Calculated properties

Q: What does r²SCAN+rVV10 give for C16H16Cl2N2O3 in P-1?
A: The C 2p PDOS per atom integrated over occupied states is 2.7, the centroid of the occupied C 2p PDOS (E_VBM = 0) is -5.14 eV, the H 1s PDOS per atom integrated over occupied states is 0.6, the centroid of the occupied H 1s PDOS (E_VBM = 0) is -5.77 eV, the O 2p PDOS per atom integrated over occupied states is 4.5 and the centroid of the occupied O 2p PDOS (E_VBM = 0) is -3.85 eV.